r2SCAN+D3(BJ) gives HfNb2S8Sn (space group P2/m, monoclinic) a lattice constant a of 6.252 Å, a lattice constant b of 3.507 Å and a lattice constant c of 11.65 Å.
DFT (r2SCAN) predicts that Au substituting for In in YInO3 (space group P63cm) (1 in 6) has a lattice constant a of 6.318 Å, a lattice constant c of 12.17 Å, a mean distance from the doped site to its 5 nearest neighbours of 2.136 Å and a change in volume per atom of -0.025 %.